Simulation summary

Within TASK, a neutral O vacancy (site 3 of 3) in MgSO4 (Pmn21) (24-atom cell) is found to have a computed widest gap near the Fermi level of 7.044 eV and a computed gap between filled and empty levels of 7.044 eV.
The (101) surface of NiCu4 (I4/mmm) (7.4 Å film) was studied in r2SCAN+rVV10, where its density of states within about 0.2 eV of the Fermi level equals 0.621 states/eV per atom.
Li substituting for Cu in LaCuZnGa2 (I-4m2) (1 in 5) was studied in hybrid DFT (HSE06), where its density of states within about 0.4 eV of the Fermi level equals 0.332 states/eV per atom.
Within HSE12, a (101)-oriented slab of Ba4CaZn intermetallic (with a thickness of about 8 Å, orientation given in the ordered crystal's own axes) (remark: doubtful: this k-mesh is coarse for a metal) is found to have a work function of 2.30 eV.